Computed values

compound & method & remark & Eyring activation enthalpy at 298 K (single step) [kJ/mol] \\
\hline
gas-phase reaction Mo(CH2CHCH2)4 → Mo(CH2CHCH2)2 + CH2CHCH2CH2CHCH2 & rev-vdW-DF2//PBE0-D3(BJ) & the same calculation in ωB97M-V missed its lab check on main-group barriers; the saddle lies below the separated products; the products need a change of spin & 121.0 \\